Simulation summary

nonstoichiometric perovskite SrTiO₃ missing 1 Sr and 1 O per 4-formula-unit supercell, lowest-energy configuration found, zero stress / r2SCAN+rVV10 (remark: not checked against measurements) / energy relative to 0.75 perovskite SrTiO3 + 0.25 rutile TiO2 583.7 meV per formula unit